DFT results

formula, symmetry, method, result
YCu₂ScTe₄, No. 10, r2SCAN+rVV10, "hole effective mass at 5° from the a* axis 0.16 mₑ; b-axis hole mass m_h,b 0.85 mₑ; hole band mass in a direction inclined at 5° to [001] 1.9 mₑ"
Ni₇GaB₂, No. 139, r2SCAN, cell volume per atom 10.0 Å³/atom
mercury(II) tetrathiocyanatocobaltate(II), No. 82, r2SCAN, n(Hg 5d) per atom summed over filled states 10; normalized first moment of the occupied Hg 5d projected density of states about the VBM -6.30 eV; n(Co 3d) per atom summed over filled states 7.2; normalized first moment of the occupied Co 3d projected density of states about the VBM -2.33 eV; n(C 2p) per atom summed over filled states 2.1; normalized first moment of the occupied C 2p projected density of states about the VBM -4.57 eV
neodymium(III) formate, No. 160, r2SCAN, bulk-to-shear modulus ratio 2.53; P-wave velocity V_P 6.03 km s⁻¹; transverse sound velocity 3.07 km s⁻¹; Debye velocity 3.44 km s⁻¹; Debye temperature 473 K; κ_min 1.4 W/m-K
CaSbO2At, Cmcm, r2SCAN shifted to the HSE06 gap with spin–orbit coupling, real part of the refractive index for E ∥ a at 589 nm 2.57; n_b(589 nm) 2.40; refractive index n in the crystallographic c direction at λ = 589 nm 2.48
La2PdCu, P21/m, r2SCAN, hyperbolic window width 0.00 eV; avg. Im ε_inter for λ from 800 to 2500 nm 33
RbTlAu₂I₄, No. 23, r2SCAN with spin–orbit coupling, spin splitting of the valence band 85 meV; spin-splitting coefficient α_VB 0.44 eV Å; spin splitting Δ_CB 120 meV; SOC-induced spin-splitting parameter α (conduction band) 0.99 eV Å
Sm₂TbYN₄, No. 10, r2SCAN shifted to the HSE06 gap, refractive index at 589 nm for light polarized nearly perpendicular to the ab plane 2.82; n_b(589 nm) 2.83; refractive index for 589 nm light polarised at an angle of 4° to the a-axis 2.83